{"formula": "Rh2MnSb", "sg": "I4/mmm", "xc": "r2SCAN", "permittivity at 633 nm (ε1)": 4.6, "permittivity at 633 nm (ε2)": 16}
{"formula": "Ti₄Ta₂Nb₂Mo intermetallic", "sg": "P1̄, triclinic", "xc": "r2SCAN", "permittivity at 633 nm (ε1)": -3.8, "permittivity at 633 nm (ε2)": 16}
{"formula": "FePtP (iron platinum phosphide)", "sg": "P4/nmm, tetragonal", "xc": "r2SCAN", "permittivity at 633 nm (ε1)": 5.8, "permittivity at 633 nm (ε2)": 17}
{"formula": "Zn2GaTe4", "sg": "I-42m", "xc": "r2SCAN+rVV10", "permittivity at 633 nm (ε1)": 5.3, "permittivity at 633 nm (ε2)": 1.0}
{"formula": "BaCuBi", "sg": "P63/mmc", "xc": "r2SCAN+rVV10", "permittivity at 633 nm (ε1)": 9.0, "permittivity at 633 nm (ε2)": 24}
{"formula": "IrCu₆Zn₁₀ intermetallic", "sg": "P3̄1m, trigonal", "xc": "r2SCAN", "permittivity at 633 nm (ε1)": -13, "permittivity at 633 nm (ε2)": 19}
{"formula": "MgRhPt₂ intermetallic", "sg": "P4/mmm, tetragonal", "xc": "r2SCAN", "permittivity at 633 nm (ε1)": -21, "permittivity at 633 nm (ε2)": 20}
{"formula": "BaIr₄Sn₆ intermetallic", "sg": "I4̄2m, tetragonal", "xc": "r2SCAN", "permittivity at 633 nm (ε1)": 21, "permittivity at 633 nm (ε2)": 15}
{"formula": "TaTe₂ (tantalum telluride)", "sg": "Pnma, orthorhombic", "xc": "r2SCAN+rVV10", "permittivity at 633 nm (ε1)": 5.1, "permittivity at 633 nm (ε2)": 9.4}
{"formula": "LaNiZn2Al", "sg": "Imm2", "xc": "r2SCAN", "permittivity at 633 nm (ε1)": -4.3, "permittivity at 633 nm (ε2)": 13}
{"formula": "Ba₃Pd₂Bi₄ intermetallic", "sg": "C2/m, monoclinic", "xc": "r2SCAN+rVV10", "permittivity at 633 nm (ε1)": 2.7, "permittivity at 633 nm (ε2)": 12}
{"formula": "Nb2Mo4Si5", "sg": "Ibam", "xc": "r2SCAN", "permittivity at 633 nm (ε1)": 4.5, "permittivity at 633 nm (ε2)": 22}
{"formula": "Ca₅(PO₄)₃", "sg": "P6₃/m, hexagonal", "xc": "r2SCAN", "permittivity at 633 nm (ε1)": 3.1, "permittivity at 633 nm (ε2)": 0.02}
{"formula": "Sc3Cu", "sg": "Immm", "xc": "r2SCAN", "permittivity at 633 nm (ε1)": -0.68, "permittivity at 633 nm (ε2)": 13}
{"formula": "Ca₂Rh₂Ge (calcium rhodium germanide)", "sg": "Fdd2, orthorhombic", "xc": "r2SCAN", "permittivity at 633 nm (ε1)": -0.17, "permittivity at 633 nm (ε2)": 14}
{"formula": "Y₆N₅ (yttrium nitride)", "sg": "C2/m, monoclinic", "xc": "r2SCAN", "permittivity at 633 nm (ε1)": 3.5, "permittivity at 633 nm (ε2)": 3.3}
{"formula": "IrSi₂ (iridium silicide)", "sg": "Fm3̄m, cubic", "xc": "r2SCAN", "permittivity at 633 nm (ε1)": -9.1, "permittivity at 633 nm (ε2)": 6.2}
{"formula": "Cr₄GaC₂As", "sg": "P6̄m2, hexagonal", "xc": "r2SCAN", "permittivity at 633 nm (ε1)": 6.4, "permittivity at 633 nm (ε2)": 26}
{"formula": "Co4PdPt4", "sg": "I4/mmm", "xc": "r2SCAN", "permittivity at 633 nm (ε1)": -18, "permittivity at 633 nm (ε2)": 26}
{"formula": "Ca2NiRh", "sg": "R3m", "xc": "r2SCAN+rVV10", "permittivity at 633 nm (ε1)": 3.1, "permittivity at 633 nm (ε2)": 15}
{"formula": "Ba₄Pa₃VO₁₂ (barium protactinium vanadium oxide)", "sg": "Im3̄m, cubic", "xc": "r2SCAN", "permittivity at 633 nm (ε1)": 5.1, "permittivity at 633 nm (ε2)": 2.2}
{"formula": "HfTa3C4", "sg": "Pm-3m", "xc": "r2SCAN", "permittivity at 633 nm (ε1)": -6.2, "permittivity at 633 nm (ε2)": 6.7}
{"formula": "YPt2Zn", "sg": "R-3m", "xc": "r2SCAN", "permittivity at 633 nm (ε1)": -5.6, "permittivity at 633 nm (ε2)": 14}
{"formula": "SmNiGe₂ (samarium nickel germanide)", "sg": "Cmcm, orthorhombic", "xc": "r2SCAN", "permittivity at 633 nm (ε1)": 2.0, "permittivity at 633 nm (ε2)": 17}
{"formula": "Mg₃Ag₇Zn₂ intermetallic", "sg": "I4/mmm, tetragonal", "xc": "r2SCAN", "permittivity at 633 nm (ε1)": -12, "permittivity at 633 nm (ε2)": 6.2}
{"formula": "V₄MoFe intermetallic", "sg": "P4/mmm, tetragonal", "xc": "r2SCAN", "permittivity at 633 nm (ε1)": -1.9, "permittivity at 633 nm (ε2)": 30}
{"formula": "CuAmOTe", "sg": "P4/nmm", "xc": "r2SCAN", "permittivity at 633 nm (ε1)": 6.9, "permittivity at 633 nm (ε2)": 0.46}
{"formula": "Cu₅Au₄ intermetallic", "sg": "I4/mmm, tetragonal", "xc": "r2SCAN", "permittivity at 633 nm (ε1)": -9.8, "permittivity at 633 nm (ε2)": 8.6}
{"formula": "DyBi", "sg": "Fm-3m", "xc": "r2SCAN+rVV10", "permittivity at 633 nm (ε1)": 9.3, "permittivity at 633 nm (ε2)": 13}
{"formula": "LaNiZn₂Ga intermetallic", "sg": "Imm2, orthorhombic", "xc": "r2SCAN", "permittivity at 633 nm (ε1)": -5.5, "permittivity at 633 nm (ε2)": 15}
{"formula": "Nb₂Pd₃Pt₄ intermetallic", "sg": "C2/m, monoclinic", "xc": "r2SCAN", "permittivity at 633 nm (ε1)": 7.9, "permittivity at 633 nm (ε2)": 31}
{"formula": "Y₂NiAg intermetallic", "sg": "P4/mmm, tetragonal", "xc": "r2SCAN", "permittivity at 633 nm (ε1)": -1.8, "permittivity at 633 nm (ε2)": 8.5}